DFT results

Formula	Symmetry	Theory	Result	experiment
SrMgPt	Pnma, #62	r²SCAN	modulus of rigidity 27 GPa; Young's modulus E 70 GPa	-
2H-YCuO2	-	HSE	calculated minimum direct band gap 4.06 eV; bandgap calculated with spin–orbit coupling (SOC) 3.93 eV	YCuO2 (phase not stated): optical gap 3.5 eV